DFT results

According to LAK on r²SCAN geometries, an O atom (bonded to 2 In and 1 Ga; 3.49 Å from the defect) at an O vacancy (charge 0; the missing O was bonded to 2 In and 1 Ga; nearest metals In at 1.7 Å, In at 1.8 Å, Ga at 2.2 Å, Ga at 2.9 Å and In at 3.4 Å) in amorphous InGaZnO4 with a low mass density of 5.24 g cm⁻³ (remark: such values missed their lab check; a learned potential made the glass) has a ¹⁷O quadrupole coupling constant (C_Q) of 4.54 MHz.